Simulation summary

r2SCAN+rVV10 run on Rb2CdPb [#63], substitutional In on the Pb site, 1 of 8 replaced finished: net spin magnetic moment per cell = 1 Bohr magnetons
TASK run on ordered Sc1.5Al1.5NO3 [#12], substitutional Mn on the Sc site (4-fold site), 1 of 6 replaced finished: net spin magnetic moment per cell = 4 Bohr magnetons, maximum spin magnetic moment on a single atom = 3.983 Bohr magnetons
DFT (PBEsol) run on Mg2ZrO4 [#227], neutral Mg on the Zr site, 28-site supercell finished: net spin magnetic moment per cell = 2 Bohr magnetons, maximum spin magnetic moment on a single atom = 0.342 Bohr magnetons
BEEF-vdW run on MgVO3 [#63], substitutional Zn on the vanadium site, 12.5% Zn-doped finished: net spin magnetic moment per cell = 5.001 Bohr magnetons, maximum spin magnetic moment on a single atom = 0.919 Bohr magnetons
r2SCAN meta-GGA run on Cu3Au-type MnNi3, substitutional Sc on the Ni site, 1 of 24 replaced (remark: doubtful) finished: net spin magnetic moment per cell = 42.72 Bohr magnetons
RS-DDH run on RhAsS [#29], substitutional Ni on the Rh site, 1 of 8 replaced (remark: doubtful) finished: net spin magnetic moment per cell = 0.250 Bohr magnetons, maximum spin magnetic moment on a single atom = 0.246 Bohr magnetons
r2SCAN+D3(BJ) run on wurtzite MgSe [P63mc], Re substituting for Mg, 1 in 36 (remark: doubtful: the run may have ended in a false, metastable or unconverged electronic or spin state) finished: net spin magnetic moment per cell = 1 Bohr magnetons, maximum spin magnetic moment on a single atom = 0.582 Bohr magnetons
AM05 run on Ca3SbBr3 [#221], substitutional Si on the Sb site, 1 of 4 replaced (remark: doubtful: the moment doesn't fit the electron count, so bands are partly filled on this k-mesh) finished: net spin magnetic moment per cell = 0.778 Bohr magnetons, maximum spin magnetic moment on a single atom = 0.325 Bohr magnetons
PBEsol+U run on Cs2PuCl6 [#164], substitutional S on the Cl site, 1 of 18 replaced (remark: doubtful) finished: net spin magnetic moment per cell = 11 Bohr magnetons, maximum spin magnetic moment on a single atom = 4.006 Bohr magnetons
HSE06 hybrid DFT run on GdZnAsO [P4/nmm], neutral Zn vacancy, 32-atom cell (remark: doubtful) finished: net spin magnetic moment per cell = 55 Bohr magnetons, maximum spin magnetic moment on a single atom = 6.846 Bohr magnetons
r2SCAN meta-GGA run on AlN [Fm-3m], Pd substituting for Al, 1 in 27 finished: net spin magnetic moment per cell = 1 Bohr magnetons, maximum spin magnetic moment on a single atom = 0.574 Bohr magnetons
r2SCAN meta-GGA run on BaMg2P2 [#139], substitutional Si on the P site, 1 of 18 replaced finished: net spin magnetic moment per cell = 1 Bohr magnetons, maximum spin magnetic moment on a single atom = 0.282 Bohr magnetons